Task: estimate the HSE06 on r²SCAN+rVV10 geometries result for the WS2/Al2Se3 heterobilayer with polar α-In2Se3-type Al2Se3 (2×2/√3×√3 stacking, 30° rotation, mismatch taken up by the polar layer, its sixfold-coordinated side facing WS2 and its dipole pointing away) (remark: not checked against measurements).
Answer: computed E_gap 1.41 eV

Task: estimate the r²SCAN+rVV10 on r²SCAN geometries result for (111) cleavage of TiN (titanium nitride) in Fm-3m, No. 225 (stepped fracture surface, in-plane cell vectors of 5.98 and 5.98 Å at 60° to each other) (remark: not checked against measurements; r2SCAN probably overstates the clean faces' magnetism).
Answer: ideal work of separation to form two relaxed surfaces in the most favorable configuration found with r2SCAN 6.35 J/m²

Task: estimate the PBE0-D3(BJ)//ωB97X-D3(BJ) result for dissociative electron capture by CF3CH=CF2 in the gas phase to give CF3CHCF⁻ and atomic fluorine (parent molecule: 1,1,3,3,3-pentafluoropropene) (remark: not checked against measurements).
Answer: thermochemical reaction threshold ΔE(0 K) 3.24 eV

Task: estimate the HSE06 (relaxed in HSE06) result for F on O's site in amorphous In-Ga-Zn oxide (In:Ga:Zn = 1:1:2) (at an O site originally bonded to Ga at 1.82 Å, Zn at 1.96 Å, Zn at 1.97 Å, Fermi level at the conduction band minimum, against ½F2 and ½O2) (remark: a learned potential made the glass; not checked against measurements; one site in one model).
Answer: formation energy in charge state +1 -0.62 eV and formation energy in charge state -1 1.25 eV

Q: What does LAK ΔSCF on r²SCAN geometries give for an added O atom (bonded to 6 W at 1.95 to 2.63 Å; 3.3 Å into the electrode from the electrode's outer plane) at interstitial O (3.3 Å into the electrode from the electrode's outer plane) in a stack of amorphous Al2O3 between W(110) electrodes with 6.2 more O per nm² (remark: atoms' shifts narrowly missed their lab check; one small model of the interface; the stack has a lower, rebuilt form)?
A: The O 1s binding energy relative to the Fermi level, calibrated to one measured line is 531.91 eV.

Task: estimate the LAK with a full core hole on r²SCAN geometries result for an O atom (neighbours Zn at 1.90 Å (which has 4 O), Zn at 1.96 Å (4 O), In at 2.18 Å (5 O), In at 2.44 Å (6 O); 1.56 Å from the defect) at an O vacancy (charge +2; the missing O was bonded to 3 In and 2 Zn; nearest metals In at 2.0 Å, In at 2.4 Å, Zn at 2.5 Å, Zn at 2.7 Å and In at 2.7 Å) in amorphous In-Zn oxide (In:Zn = 1:1) (1 eV broadening, energy scale calibrated to ZnO's measured peak) (remark: not checked against measurements; a learned potential made the glass).
Answer: O K-edge σ_abs at peak 1 of 2 1.04 Mb and peak absorption cross section at the oxygen K edge (2nd peak out of 2) 0.74 Mb

Q: What does r²SCAN + SOC give for C15 HfMo2 (remark: not checked against measurements)?
A: The ρ₀λ product (constant mean free path approximation) is 12.2 ×10⁻¹⁶ Ω m².

Q: What does r²SCAN on r²SCAN+rVV10 geometries give for one H2O molecule in SiO2 (amorphous, densified) (energetically preferred site in one glass model, centered 2.74 Å from the nearest atom of the unperturbed network, closest approach H–O at 2.10 Å) (remark: not checked against measurements; the glass is a bond-switching model)?
A: The E(host + dissolved gas) − E(host) − E(free gas) is -0.40 eV.

Q: What does rev-vdW-DF2 give for HfCp(NMe2)3 adsorbed on bare Ir(111) (adsorbed as the whole molecule, 0.98 per square nanometre)?
A: The shortest adsorbate–surface N–Ir distance is 2.20 Å.

Task: estimate the rev-vdW-DF2 result for a single Hf-for-Si substitution in the terminating Si plane of IrSi(011) (b < a < c setting) (remark: this method missed its lab check on pure metals; reference state: a whole plane shifted sideways, so it may depend on the slab's size).
Answer: solute segregation energy (zero at the corresponding site 4.5 Å deep, negative where this site is more stable) -0.28 eV

Task: estimate the r²SCAN result for an In atom (neighbours O at 2.09, 2.10, 2.10, 2.14 and 2.23 Å; nearest metal Zn at 2.93 Å; 3.35 Å from the defect) at interstitial H (charge 0; as H on metal; nearest metals Zn at 1.8 Å, Ga at 3.1 Å, Zn at 3.2 Å, In at 3.2 Å and In at 3.3 Å) in low-density amorphous InGaZnO4 (5.24 g/cm³) (remark: a learned potential made the glass; this form is never the stable one in HSE06).
Answer: N_s↑ − N_s↓ in the atom's PAW sphere -0.001 electrons, spin-up minus spin-down p occupancy of the atom's PAW sphere -0.001 electrons and d-projected spin population within the atomic PAW sphere 0.000 electrons

Q: What does r²SCAN give for LiTaO3 (lithium tantalate) in R3c, No. 161 (LiNbO3-type, uniaxial compression along [0001], other stress components relaxed)?
A: The min. phonon freq. (12% compressive strain, small-supercell q-points, excl. Γ acoustic modes, imaginary if < 0) is 3.01 THz.